Computed values

formula & space group & case & theory & depth of the O K edge's first peak under the conduction band by the Bethe-Salpeter equation [eV] & linear dichroism of the O K edge [Mb] \\
\hline
nitrosyl tetrafluoroborate & P2₁2₁2₁, #19 & element: O & BSE on r²SCAN & 7.6 & 9.61 \\
K6(O2)Br4 & R-3c & element: O & BSE on r²SCAN & 2.3 & 15.12 \\
(NO)(AsF6) & I213 & element: O & BSE on r²SCAN & 8.4 & 0.00 \\